| crystal | space group | case | functional | remark | result |
|---|---|---|---|---|---|
| CaPdSeO6 | P312 | hole transport | r²SCAN + SOC | - | thermopower S with 1e+18 carriers/cm³ at 600 K 807 μV/K; thermopower S with 1e+19 carriers/cm³ at 600 K 609 μV/K; thermopower S with 1e+20 carriers/cm³ at 600 K 411 μV/K; thermopower S with 1e+21 carriers/cm³ at 600 K 220 μV/K |
| Ba2In2O5 (barium indate) | P4/mmm | - | HSE06 + SOC | - | 900 K intrinsic carrier concentration 7.1e+15 cm^-3 |
| PdAu2F6 | P-1 | - | r²SCAN + SOC | The undoped crystal's own electrons and holes change the coefficient by 10 μV/K or more up to 10²⁰ per cm³ at 600 K and up to 10²¹ at 900 K, and the second set's often at heavier doping and lower temperature too. Those values, of which some even have their sign reversed, hang on the gap, and on giving electrons and holes the same relaxation time. r2SCAN usually makes a gap too narrow. HSE06 gives these bands a gap of 1.90 eV; The holes are so heavy that they may hop rather than move in bands, which the calculation assumes | Seebeck coefficient S of the undoped material at 300 K along the principal axis of lowest conductivity -46 μV/K; Seebeck coefficient S of the undoped material at 600 K along the principal axis of lowest conductivity 3 μV/K; Seebeck coefficient S of the undoped material at 900 K along the principal axis of lowest conductivity 10 μV/K |
| B19 MoRh | - | 300 K | r²SCAN | - | third- to second-order force ratio F3/F2 in percent at classical thermal displacements 13; percent of heat-carrying phonon scattering due to four-phonon processes 17; wave-like tunneling share of κL in percent 0.00 |